Computed values

crystal & system & theory & remark & lowest-energy charge state with the Fermi level at the Si$_{0.25}$Ge$_{0.75}$ valence band edge [e] & stable charge q at the Si$_{0.25}$Ge$_{0.75}$ conduction-band edge Fermi level position [e] \\
\hline
V_O+F near the SiO$_2$/relaxed Si$_{0.25}$Ge$_{0.75}$(001) interface & depth in a-SiO$_2$ = 0.0 Å, relative to interface 1 & HSE06 & one site in one model; shallow levels aren't counted; its depth differs with its charge & 1 & -1 \\